Q: What does HSE06@PBE give for the (110) orthorhombic Ge2N2O surface (Cmc2_1, no. 36) (19.7 Å thick layer)?
A: The CBM depth below vacuum is 4.10 eV.

Q: What does DFT-r2SCAN give for the (11-20) surface of ScGaN2 (P3m1) (5.0 Å film)?
A: The CBM depth below vacuum is 2.70 eV.

Task: estimate the DFT (LDA) result for a (11-20)-oriented surface of rhombohedral LiBiO3 (lithium bismuthate) (R-3c, no. 167) (5.4 Å thick layer).
Answer: CBM depth below vacuum 6.81 eV

Task: estimate the DFT-HSE06 result for the (001) orthorhombic Ba5P4 surface (Pnma, no. 62) (8.4 Å thick layer).
Answer: CBM depth below vacuum 1.21 eV

Task: estimate the DFT-HSE06 result for a nanosheet of monoclinic SnGeSb4Se8 (C2/m, no. 12) (N = 2 layers).
Answer: CBM depth below vacuum 4.91 eV

Task: estimate the DFT-PBEsol result for a (001)-oriented surface of cubic YN (yttrium mononitride) (Fm-3m, no. 225) (14.5 Å thick layer).
Answer: CBM depth below vacuum 3.20 eV

Task: estimate the RPBE result for the (10-10) wurtzite boron nitride surface (11.0 Å thick layer).
Answer: CBM depth below vacuum 2.47 eV
When BN (cubic, F-43m) is measured, the electron affinity is -0.3 eV.

Task: estimate the DFT-PBE result for the (11-20) rhombohedral MgZnO2 surface (R-3m, no. 166) (9.1 Å thick layer).
Answer: CBM depth below vacuum 3.77 eV

Task: estimate the DFT-PBE result for the (11-20) surface of InAlN2 (P3m1) (8.3 Å film).
Answer: CBM depth below vacuum 4.33 eV

Q: What does DFT-PBEsol give for the (010) surface of TiO2 (Pnma) (7.5 Å film)?
A: The CBM depth below vacuum is 4.40 eV.
Experimentally, TiO2 (phase not stated) has an electron affinity of 4.2 eV (approximate, solar cell photoanode).

Task: estimate the revTPSS result for the (110) cubic gallium(III) arsenide surface (8.0 Å thick layer).
Answer: CBM depth below vacuum 4.01 eV
Experiment gives it an electron affinity of 4.07 eV (single crystal, (110) face, photoelectric threshold minus gap).

Task: estimate the DFT-PBE result for a (100)-oriented surface of stishovite (silicon dioxide) (10.5 Å thick layer).
Answer: CBM depth below vacuum 4.27 eV
Measurements on SiO2 (amorphous) find an electron affinity of 0.9 eV (298 K).